{"compound": "VO2(R)", "system": "Cd atom occupying a vanadium lattice site (Cd_V), 1 in 8", "method": "HSE", "spin polarization near the Fermi level [%]": 100, "total spin moment m_s of the cell [Bohr magnetons]": 5, "highest spin moment of any atom [Bohr magnetons]": 1.527}
{"compound": "NbCo2", "space_group": "Fd-3m", "system": "Fe substituting for Nb, 1 in 8", "method": "HSE", "spin polarization near the Fermi level [%]": 7.64, "highest spin moment of any atom [Bohr magnetons]": 2.969}
{"compound": "CoPtZn2(110) surface", "space_group": "Fm-3m", "system": "6.2 Å film", "method": "HSE03", "remark": "doubtful", "spin polarization near the Fermi level [%]": -3.09}
{"compound": "L12 TiPd3", "space_group": "Pm-3m", "system": "V substituting for Ti, 1 in 8", "method": "rev-vdW-DF2", "spin polarization near the Fermi level [%]": 27.60, "highest spin moment of any atom [Bohr magnetons]": 1.717}
{"compound": "LaRuFeP2(100) surface", "space_group": "I-4m2", "system": "3.9 Å film", "method": "r²SCAN", "spin polarization near the Fermi level [%]": -23.88, "highest spin moment of any atom [Bohr magnetons]": 2.114}
{"compound": "Zr3VTe8", "space_group": "R-3m", "system": "2D sheet, 1 layer", "method": "r²SCAN+D3(BJ)", "remark": "doubtful: the cells may be in different spin or electronic states, so their differences needn't come from the stated change", "spin polarization near the Fermi level [%]": 64.36, "highest spin moment of any atom [Bohr magnetons]": 1.984}
{"compound": "ZrNbMn4", "space_group": "P-3m1", "method": "HSE", "spin polarization near the Fermi level [%]": -11.79, "highest spin moment of any atom [Bohr magnetons]": 4.020}
{"compound": "Ti2ZrMoTe8", "space_group": "P2/m", "system": "sheet, 1 layer", "method": "HSE", "remark": "not the ground state; doubtful", "spin polarization near the Fermi level [%]": 54.91}
{"compound": "Fe7Co(100) surface", "space_group": "I4/mmm", "system": "9.9 Å film", "method": "MS0", "remark": "doubtful", "spin polarization near the Fermi level [%]": -42.57}
{"compound": "magnesiocoulsonite (MgV2O4)", "system": "Ca atom occupying a vanadium lattice site (Ca_V), 25% Ca", "method": "SCAN", "remark": "not the ground state", "spin polarization near the Fermi level [%]": 100, "total spin moment m_s of the cell [Bohr magnetons]": 5, "highest spin moment of any atom [Bohr magnetons]": 1.561}
{"compound": "TiMo3S7Te", "space_group": "P3m1", "system": "neutral Mo-on-S antisite defect (Mo_S) (site 6 of 7), 36-atom cell", "method": "DFT-LDA", "remark": "doubtful: the smearing may have much effect on the result", "spin polarization near the Fermi level [%]": 14.71, "total spin moment m_s of the cell [Bohr magnetons]": 1.816, "highest spin moment of any atom [Bohr magnetons]": 1.685}
{"compound": "B2 VRu", "system": "Ge atom occupying a vanadium lattice site (Ge_V), 25% Ge", "method": "r²SCAN+rVV10", "spin polarization near the Fermi level [%]": 71.11, "total spin moment m_s of the cell [Bohr magnetons]": 2.683, "highest spin moment of any atom [Bohr magnetons]": 1.061}
{"compound": "Heusler FeCo2Ge", "method": "r²SCAN+rVV10", "remark": "doubtful", "spin polarization near the Fermi level [%]": 25.60}
{"compound": "MnPd2Ga", "space_group": "I4/mmm", "system": "(100) surface, 7.9 Å film", "method": "r²SCAN", "remark": "doubtful", "spin polarization near the Fermi level [%]": -14.59}
{"compound": "TiBiAl2O6", "space_group": "R3", "system": "neutral Li interstitial (Li_i), 40-atom cell", "method": "r²SCAN", "spin polarization near the Fermi level [%]": 96.15, "total spin moment m_s of the cell [Bohr magnetons]": 5, "highest spin moment of any atom [Bohr magnetons]": 0.951}
{"compound": "FePdP", "space_group": "P4/nmm", "system": "(100) surface, 7.2 Å film", "method": "MGGAC", "remark": "doubtful", "spin polarization near the Fermi level [%]": -22.89}
{"compound": "Mn2Ga5(100) surface", "space_group": "P4/mbm", "system": "4.3 Å film", "method": "BEEF-vdW", "remark": "doubtful", "spin polarization near the Fermi level [%]": -22.38}
{"compound": "Ni9In2Sn", "space_group": "P4/mmm", "method": "r²SCAN", "spin polarization near the Fermi level [%]": -45.12, "highest spin moment of any atom [Bohr magnetons]": 0.368}
{"compound": "Fe3PtPd2(110) surface", "space_group": "Pmmm", "system": "6.5 Å film", "method": "r²SCAN", "remark": "doubtful", "spin polarization near the Fermi level [%]": -61.79}
{"compound": "Sc5Co4Ga", "space_group": "P4/mmm", "system": "(101) surface, 9.2 Å film", "method": "HSE", "remark": "doubtful", "spin polarization near the Fermi level [%]": 23.86}
{"compound": "Mg2VO4", "space_group": "Fd-3m", "system": "Na atom occupying a Mg lattice site (Na_Mg), 1 in 8", "method": "HSE", "spin polarization near the Fermi level [%]": 100, "total spin moment m_s of the cell [Bohr magnetons]": 3}
{"compound": "Cu6MnO8", "space_group": "I4/mmm", "system": "Al substituting for Cu, 1 in 12", "method": "r²SCAN", "remark": "doubtful: the cells may be in different spin or electronic states, so their differences needn't come from the stated change", "spin polarization near the Fermi level [%]": 21.86, "total spin moment m_s of the cell [Bohr magnetons]": 13.91}
{"compound": "Sb2CrS6", "space_group": "P-1", "method": "r²SCAN+rVV10", "remark": "doubtful: the average over energy may be far from the value at the Fermi level itself, and can even change the other way", "spin polarization near the Fermi level [%]": -14.92}
{"compound": "MgMoF6", "space_group": "R-3", "method": "r²SCAN", "spin polarization near the Fermi level [%]": 100, "highest spin moment of any atom [Bohr magnetons]": 1.752}
{"compound": "YFe4Si2", "space_group": "P42/mnm", "system": "(100) surface, 3.5 Å film", "method": "HISS", "remark": "doubtful", "spin polarization near the Fermi level [%]": -8.98}
{"compound": "UFe2P2", "space_group": "P4/nmm", "method": "GGA-PBEsol", "spin polarization near the Fermi level [%]": 19.09, "highest spin moment of any atom [Bohr magnetons]": 0.328}
{"compound": "Fe2CoPd9", "space_group": "P4/mmm", "system": "Au atom occupying a Pd lattice site (Au_Pd) (site 1 of 4), 1 in 36", "method": "r²SCAN", "spin polarization near the Fermi level [%]": -45.19, "total spin moment m_s of the cell [Bohr magnetons]": 47.33, "highest spin moment of any atom [Bohr magnetons]": 3.582}
{"compound": "AuCu3", "space_group": "P63/mmc", "system": "Mn atom occupying a Cu lattice site (Mn_Cu), 1 in 18", "method": "GGA-PBEsol", "spin polarization near the Fermi level [%]": -8.00, "total spin moment m_s of the cell [Bohr magnetons]": 3.835, "highest spin moment of any atom [Bohr magnetons]": 3.700}
{"compound": "ordered VW0.5Mo0.5Te4", "space_group": "Pmm2", "system": "Se atom occupying a Te lattice site (Se_Te) (next to 2 Mo and 1 V), 1 in 16", "method": "rVV10", "remark": "doubtful: the average over energy may be far from the value at the Fermi level itself, and can even change the other way", "spin polarization near the Fermi level [%]": -16.76}
{"compound": "Zr3VIn2C2", "space_group": "P3m1", "system": "P substituting for C (next to 3 V and 3 Zr), 1 in 8", "method": "HISS", "spin polarization near the Fermi level [%]": -5.25, "highest spin moment of any atom [Bohr magnetons]": 1.833}
{"compound": "L12 Ni3In", "system": "Mn atom occupying an In lattice site (Mn_In), 1 in 8", "method": "HSE", "remark": "doubtful: the average over energy may be far from the value at the Fermi level itself, and can even change the other way", "spin polarization near the Fermi level [%]": -15.53}
{"compound": "RhCo2", "space_group": "Fd-3m", "system": "Pd atom occupying a Rh lattice site (Pd_Rh), 1 in 8", "method": "DFT-LDA", "remark": "doubtful: the average over energy may be far from the value at the Fermi level itself, and can even change the other way", "spin polarization near the Fermi level [%]": -54.78}